DFT results

Q: What does r2SCAN molecular dynamics give for the recoil ejection of Sn from the surface of bare rutile SnO2(110) (kick along the outward normal to the Sn atom, which has 5 Sn-O bonds to the surface and lies 1.59 Å below the highest atom, 1.29 nm² cell at 0 K, one trajectory after a recoil of 16.08 eV)?
A: The kinetic energy of the Sn along the normal (at 10.17 fs) is 14.67 eV, the kinetic energy of the Sn along the normal (at 21.6 fs) is 12.62 eV, the kinetic energy of the Sn along the normal (at 33.82 fs) is 11.04 eV, the kinetic energy of the Sn along the normal (at 44.66 fs) is 9.95 eV, the kinetic energy of the Sn along the normal (at 58.66 fs) is 7.98 eV and the kinetic energy of the Sn along the normal (at 71.81 fs) is 6.11 eV.